Calculated properties

| Compound | Symmetry | Theory | Closest Cr–Rh contact distance [Å] | Closest Rh–Al contact distance [Å] | Closest Rh–Cu contact distance [Å] |
|---|---|---|---|---|---|
| CrRh₄CuAl₂ intermetallic | P4/mmm | r²SCAN | 2.57 | 2.57 | 2.58 |